Calculated properties

| Crystal | Space group | Method | Formation enthalpy [eV per atom] |
|---|---|---|---|
| Y2Pd3Au2 | C2/m | DFT (r2SCAN) | -0.86 |
| Y5SrS6 | C2/m, no. 12 | DFT (r2SCAN) | -2.27 |
| TiSeS | R3m, no. 160 | r2SCAN+rVV10 | -1.40 |
| HfY3Rb3S8 | R-3m, no. 166 | r2SCAN+rVV10 | -2.11 |
| Co12Y2B7 | P-6, no. 174 | DFT (r2SCAN) | -0.20 |
| Mg6CuZn | I4/mmm | DFT (r2SCAN) | -0.02 |
| MoAl | P4/nmm | DFT (r2SCAN) | -0.25 |
| RaZrV2O8 | P-3m1 | DFT (r2SCAN) | -3.07 |